Computed values

We ran DFT (LDA) on cubic Sr2AlFeO6 [Fm-3m, no. 225] (remark: not the ground state; doubtful: the cell and its end members may not have kept one structure) and found that its mixing energy relative to SrFeO3 and SrAlO3 in the Pm-3m structure is -47.64 meV/atom.